Hf2CuGe4 [Cmcm] was studied in r²SCAN, with independent particles, where its thin-film extinction coefficient (k) at λ = 365 nm equals 2.92 and its film n at 365 nm equals 2.98.
Within Boltzmann equation in PET-OMat, on a structure that the potential relaxed and DFT didn't, GdSbTe3 [No. 160] (temperature: 300) (remark: without scattering by spins) is found to have an average κL at 300 K (MLIP, BTE) of 1.91 W m⁻¹ K⁻¹, a largest eigenvalue of the κl tensor at 300 K (MLIP + BTE) of 2.60 W m⁻¹ K⁻¹, a lattice contribution to the thermal conductivity at 300 K, minimized over direction (Boltzmann equation, ML interatomic potential) of 0.53 W m⁻¹ K⁻¹, a ratio of maximum to minimum directional lattice thermal conductivity at 300 K from the Boltzmann transport equation with a machine learning interatomic potential of 4.93, an average isotopically pure lattice thermal conductivity at 300 K (BTE, machine-learning potential) of 1.93 W m⁻¹ K⁻¹ and a κL along a at 300 K (MLIP, BTE) of 2.60 W m⁻¹ K⁻¹.